PBEsol gives the band of the Si-H stretch of SiH bonded to two C and Si (one mode per cell) at the reacting site after the step CH3(g) + H* → CH4(g) (at a surface Si atom) on H-covered 3C-SiC(001)-2×1 (1.5 nm² cell) (remark: the product may have lower forms) a mean length of the stretching bonds of 1.504 Å.
rev-vdW-DF2 predicts that the reaction CpH* → (Cp)* + H* on Sc/Si-terminated ScSi(010) (axes c < a < b) has a C-H distance in the transition state (breaking bond) of 1.38 Å, a magnitude of the transition state's imaginary frequency (rigid slab) of 689 cm-1, a net Bader charge on the adsorbate in the transition state of -0.86 e and a zero-point correction to the forward barrier of -0.07 eV.
r2SCAN+rVV10 gives Mg-doped monoclinic ZrO₂ (P21/c) with Mg on 6.25% of cation sites and charge-compensating vacancies on 3.12% of O sites (epitaxial constraint: polar phase (001), biaxial strain -2%, orientation of lowest energy for this phase, 1 SQS, Zr₃₀Mg₂O₆₂) (remark: not checked against measurements) a mean static permittivity (at fixed strain) of 18.2, a static permittivity normal to the film (at fixed strain, with its long axis along the film's normal and its twofold axis in the film's plane) of 16.1, a mean optical permittivity of 4.74, a lowest principal static permittivity (at fixed strain) of 16.0, a middle principal static permittivity (at fixed strain) of 19.0 and a highest principal static permittivity (at fixed strain) of 19.6.
PBE0-D3(BJ) on r2SCAN+rVV10 geometries gives one Ar atom in a-BN (sp²) (closest guest–host pair Ar···B at 2.32 Å, in one cell's bottleneck centred 2.09 Å from the nearest atom of the glass without the guest) (remark: not checked against measurements; the glass is a bond-switching model; bonds of the glass change; counted from a lower form of the glass; one of the path's saddles is unconfirmed, so the barrier may be too low) a barrier to permeation (highest point of the easiest path through the glass, relative to the free gas) of 4.21 eV and a barrier to diffusion (highest point of the easiest path through the glass, relative to the lowest site) of 4.40 eV.
PBEsol gives 2-atom rhodium cluster on the (110) surface of silicon, each top Si atom capped by one H (lowest-energy motif found, surface reactions not excluded) (remark: the same calculation in r2SCAN+rVV10 missed its lab check; it reacts with the surface, and a lower structure may well be missing) a binding energy per atom against isolated adatoms (positive if bound) of 0.63 eV, an energy per atom relative to the bulk metal of 0.65 eV and a binding energy per atom against free atoms (positive if bound) of 6.02 eV.
ωB97M-V//ωB97X-D3(BJ) gives the gas-phase dissociative electron attachment e⁻ + ZnMe(OtBu) → ZnMe⁻ + OtBu (remark: not checked against measurements) a thermochemical threshold energy at 0 K of 3.02 eV.
ωB97M(2)//PBE0-D3(BJ) predicts that the gas-phase reaction GaCpMe2 → GaMe2 + Cp (remark: not checked against measurements) has a bond dissociation enthalpy at 298 K of 299.0 kJ/mol.
r2SCAN+rVV10 predicts that a freestanding ZrO₂ membrane with (111) faces and 5 cation layers, derived from the polar oIII polymorph (Pca2_1) (polarization along c, fluorine substituted for oxygen 2:1 on both surfaces, 4 O replaced per surface per 46 Å² cell) (remark: not checked against measurements; the k-mesh can miss a band edge) has an ionisation energy (polarization's positive face) of 8.57 eV, an ionisation energy (polarization's negative face) of 9.26 eV, an electron affinity (polarization's positive face) of 4.52 eV, an electron affinity (polarization's negative face) of 5.21 eV and a theoretical band gap (counting any surface states) of 4.0 eV.